DFT results

Q: What does HSE06 (partly with r2SCAN force constants) + T-matrix and Boltzmann transport give for Sb-site Si (Si<sub>Sb</sub>) in AlSb (charge state -1, free-carrier scattering neglected, defect concentration 1 × 10²⁰ cm⁻³) (remark: the same calculation in r2SCAN missed its lab check on dopants that give free carriers; the defect's scattering is probably a little low)?
A: The average phonon-defect scattering rate at 0.5 THz is 0.036 ns⁻¹, the average phonon-defect scattering rate at 1 THz is 0.63 ns⁻¹, the average phonon-defect scattering rate at 1.5 THz is 3.9 ns⁻¹, the average phonon-defect scattering rate at 2 THz is 15 ns⁻¹ and the average phonon-defect scattering rate at 3 THz is 69 ns⁻¹.

Q: What does PBEsol (partly with r2SCAN force constants) + T-matrix and Boltzmann transport give for Zn-site Nb (Nb<sub>Zn</sub>) in ZnO (charge state +3, free-carrier scattering neglected, defect concentration 1 × 10²⁰ cm⁻³) (remark: the same calculation in r2SCAN missed its lab check on dopants that give free carriers; the defect's scattering is probably a little low; the change in the bonds probably reaches beyond the atoms calculated)?
A: The average phonon-defect scattering rate at 1.5 THz is 17 ns⁻¹, the average phonon-defect scattering rate at 2 THz is 63 ns⁻¹, the average phonon-defect scattering rate at 3 THz is 100 ns⁻¹ and the average phonon-defect scattering rate at 4 THz is 94 ns⁻¹.